conversion of adsorbed CH3N(C)CH2C and adsorbed oxygen into adsorbed CH3N(C)CHC and adsorbed OH on Ni(111)
functional: harmonic transition-state theory on rev-vdW-DF2
remark: this method missed its lab check on barriers
log10 of the forward rate constant in s⁻¹ (200 °C, per site at unit coverages): 2.7
log10 of the forward rate constant in s⁻¹ (300 °C, per site at unit coverages): 4.5
log10 of the forward rate constant in s⁻¹ (400 °C, per site at unit coverages): 5.7
log10 of the backward rate constant in s⁻¹ (300 °C, per site at unit coverages): 5.5

SnBrI⁺ formation from gaseous SnBr2I⁺ by neutral loss of Br
functional: ωB97M-V//ωB97X-D3(BJ)
remark: not checked against measurements
dissociation energy at 0 K: 2.44 eV

diamond cubic Si [Fd-3m], Bi on Si's site next to interstitial Si, charge 0, Cs symmetry, atom: the defect's Si, with 4 Si and 1 Bi as neighbours
functional: HSE06 at r²SCAN's lattice
remark: further local modes may be missing
single-atom (Einstein) wavenumber (stiffest axis, with all other atoms held, 64-site cell, one k-point): 382 cm-1

(2,4-dimethylpentadienyl)(ethylcyclopentadienyl)ruthenium adsorbed on 4H-SiC(0001), with one OH on each top Si atom, adsorbed without dissociation, 1.02/nm²
functional: r²SCAN+rVV10
remark: an idealized termination
deformation energy of the surface: 0.02 eV
deformation energy of the adsorbate: 0.01 eV
interaction energy of the deformed adsorbate and surface: -0.75 eV
nonlocal dispersion term of the adsorption energy: -0.58 eV

breaking of the Si–O bond in the SiO2 model compound Si(OH)2F-OSi(OH)3 by HF combined with HCl under aqueous conditions, associative route in 1 M pre-associated etchant with 3 extra explicit solvent waters
functional: r²SCAN-D4/SMD//B3LYP-D4
remark: this method missed its lab check
Gibbs energy barrier at 25 °C (largest rise from the reactants or any minimum reached first): 33.2 kJ/mol
log10 of the Eyring rate per bond in s⁻¹ (25 °C, 1 mol/L of preassociated etchant): 7.0

Ru(0001) (clean surface), C atom (bonded to 3 F and C; C-F 1.35 Å, C-C 1.52 Å) of intact adsorbed hexafluoroacetylacetone (enol), adsorbed at a surface density of 0.99 × 10¹⁴ per cm²
functional: r²SCAN ΔSCF on r²SCAN+rVV10 geometries
remark: not checked against measurements
core-level C 1s binding-energy shift (relative to C bonded to 3 F and C in gaseous Hhfac, 1.32, 1.34, 1.35 and 1.54 Å from its heavy neighbours, after adding the adsorbate-free surface's work function): -2.60 eV
initial-state part of the C 1s shift (relative to C bonded to 3 F and C in gaseous Hhfac, 1.32, 1.34, 1.35 and 1.54 Å from its heavy neighbours, after adding the adsorbate-free surface's work function): -0.33 eV
final-state (screening) part of the C 1s shift (relative to C bonded to 3 F and C in gaseous Hhfac, 1.32, 1.34, 1.35 and 1.54 Å from its heavy neighbours, after adding the adsorbate-free surface's work function): -2.27 eV

RhAl [Pm-3m], randomly placed Rh vacancies, 11.8 per 100 lattice sites, or 24% of the Rh sites
functional: GGA-PBEsol
typical distance from Rh to the nearest Rh: 2.90 Å
typical distance from Rh to the nearest Al: 2.52 Å
typical distance from Al to the nearest Al: 2.85 Å

SiO2(101) surface in the α-cristobalite phase with a silanol number of 4.9 OH/nm² (single silanols), etch step (*NH)(*O)2SiF + HF(g) + H2O(g) → (*NH)(*O)SiF2 + *OH + H2O(g) (HF breaking the Si-O back bond, with H2O as the proton's relay; NH in place of one of the site's O neighbours), cell area 1.63 nm²
functional: HSE06-D3(BJ)//r²SCAN+rVV10
remark: r2SCAN+rVV10 missed its lab check on barriers
activation barrier (from the adsorbed state): 1.25 eV
transition-state energy (relative to the separated reactants): 0.07 eV
reverse barrier (from the adsorbed products): 0.50 eV